compound & symmetry & functional & result & measured \\
\hline
wurtzite BN & - & rev-vdW-DF2 & density 3.470 g/cm³; mean distance to the nearest neighbour 1.565 Å; lattice constant a 2.550 Å; lattice constant c 4.219 Å; shortest distance from B to another atom 1.565 Å & density 3.49 g/cm³ (wurtzite, 296 K), a = 2.54 Å (wurtzite, powder, X-ray diffraction) \\
Mg2Pb2As3P & R3m & GGA-PBEsol & density 5.294 g/cm³; mean distance to the nearest neighbour 2.597 Å; lattice constant a 4.327 Å; lattice constant c 41.72 Å; mean distance from the Mg site to its 4 nearest neighbours 2.582 Å & - \\
In3Ga5As8 & Pm & GGA-PBEsol & density 5.435 g/cm³; mean distance to the nearest neighbour 2.484 Å; lattice constant a 6.761 Å; lattice constant b 8.206 Å; lattice constant c 7.117 Å; β of the conventional cell 90.00 ° & - \\
MnNiP & P-62m & GGA-PBEsol & density 7.313 g/cm³; mean distance to the nearest neighbour 2.234 Å; lattice constant a 5.783 Å; lattice constant c 3.401 Å; mean distance from the Ni site to its 4 nearest neighbours 2.220 Å & - \\